Computed values

formula & symmetry & system & method & remark & result & experiment \\
\hline
tetragonal Ag8Sn & I4/mmm, #139 & - & PET-OMat-S (machine-learned potential) & - & VRH shear modulus G 18.82 GPa; polycrystalline Young's modulus (Hill) 52.46 GPa; elastic stiffness c11 118.3 GPa; elastic stiffness c12 50.22 GPa; elastic stiffness c13 77.36 GPa; elastic stiffness c33 92.26 GPa & - \\
orthorhombic ordered Sn0.2Ge0.8 & Imma, #74 & substitutional antimony impurity at the tin site (SbSn), 1 of 6 replaced & vdW-DF-cx & - & density of states within about 0.4 eV of the Fermi energy 0.203 states/eV per atom & - \\
In2SSeTe & - & neutral selenium-on-tellurium antisite defect (SeTe) in a sheet, 35-atom host supercell, chemical potentials taken from the elemental phases & LDA & doubtful: it includes the strain energy of another functional's geometry & formation energy E_f -0.5 eV & - \\
tetragonal RuO2 & P42/mnm, #136 & neutral ruthenium monovacancy (VRu), supercell of 24 atoms, under oxygen-rich conditions & SevenNet-l3i5 (machine-learned potential) & - & formation energy E_f 0.2 eV & - \\
triclinic MgHg2Se2S & P1, #1 & - & N12 & doubtful: the gap is so narrow that the bands may be inverted & electron band mass 0.04 m0 & - \\
Co2N & Pnnm & (100) surface, 8.4 Å film & WC & doubtful: the average over energy may be far from the value at the Fermi level itself, and can even change the other way & density of states within about 0.2 eV of the Fermi energy 1.061 states/eV per atom & - \\
(110)-oriented tetragonal Hf5RuRh4 surface & P4/mmm, #123 & 9.3 Å slab & LDA & doubtful: it includes the strain energy of another functional's geometry & surface formation energy 2.1 J/m2 & - \\
orthorhombic TaTe5 & Cmcm, #63 & neutral tantalum-on-tellurium antisite defect (TaTe) (2-fold site), supercell of 36 atoms, under tantalum-rich conditions & TM & doubtful: it includes the strain energy of another functional's geometry & formation energy E_f 1.6 eV & - \\
(100)-oriented orthorhombic Fe2PdAl2B2 surface & Cmmm, #65 & 5.8 Å slab & PBEsol & - & work function φ 4.5 eV & - \\
(100)-oriented tetragonal Ta8Pt surface & I4/mmm, #139 & 9.6 Å slab & optB88-vdW & - & density of states within about 0.2 eV of the Fermi energy 1.137 states/eV per atom & - \\
Ca2RhIn3 & P63/mmc & (10-10) surface, 5.1 Å film & PET-OMat-S (machine-learned potential) & - & surface formation energy 0.6 J/m2 & - \\
TiSe & P-6m2 & - & SevenNet-l3i5 (machine-learned potential) & - & formation energy from the elements -1.1 eV/atom & TiSe (phase not stated): formation enthalpy -1.15 eV/atom (298.15 K, provisional value, uncertainty 42 kJ/mol, phase homogeneity range uncertain, calorimetry) \\
monoclinic ordered Al1.5In0.5O3 & C2/m, #12 & - & r²SCAN & - & formation energy from the elements -2.8 eV/atom & - \\
Sc2Mn3Zn2Cd2 & Fmm2 & - & LDA & - & density of states within about 0.4 eV of the Fermi energy 0.831 states/eV per atom & - \\
triclinic La3InSn3 & P-1, #2 & - & PBEsol & - & density of states within about 0.4 eV of the Fermi energy 0.714 states/eV per atom & - \\
InGaAlP3 & Pm & neutral In-on-P antisite (next to 1 Al, 1 Ga and 2 In), 24-atom cell, from the pure elements & PBEsol & doubtful & formation energy E_f 2.8 eV & - \\
Ti2InN & P63/mmc & - & r2SCAN+D3(BJ)-ATM & - & density of states within about 0.4 eV of the Fermi energy 0.501 states/eV per atom & - \\
CaC2-III & C2/m & B substituting for C (5-fold site), 1 in 16 & r²SCAN & - & a 7.180 Å; cell length b 3.869 Å; cell length c 7.372 Å; mean dopant–nearest-neighbour distance 1.362 Å; volume change per atom 1.089 % & - \\
tetragonal Ti6RuCu5 & P4mm, #99 & neutral copper monovacancy (VCu) (site 3 of 5), supercell of 48 atoms & r²SCAN & - & density of states within about 0.4 eV of the Fermi energy 0.686 states/eV per atom & - \\
LaYPd5Ga2 & P4/mmm & neutral La-on-Y antisite, 36-atom cell & r²SCAN & - & average outward movement of the atoms coordinating the defect site 0.024 Å; maximum host-atom displacement 0.027 Å & - \\
orthorhombic Gd2ZrO5 & Cmcm, #63 & - & PBEsol & - & reciprocal of the direction-averaged inverse hole effective mass 1.671 m0; VRH shear modulus G 42.82 GPa; polycrystalline Young's modulus (Hill) 116.9 GPa; highest spin magnetic moment among all atomic sites 6.833 μ_B; Hill-averaged Poisson ratio 0.365; polycrystalline longitudinal sound velocity 5.629 km/s & - \\
NiRh2S4 & Fd-3m & - & r²SCAN & - & formation energy from the elements -0.6 eV/atom & - \\
(010)-oriented monoclinic Y6CSe3S2 surface & C2/m, #12 & 11.6 Å slab & r²SCAN & - & work function φ 2.7 eV & - \\
orthorhombic PbHgZn2Te4 & Pmm2, #25 & - & HISS & - & calculated widest gap in the density of states around EF 1.364 eV; calculated E_gap (HOMO-LUMO) 1.364 eV & - \\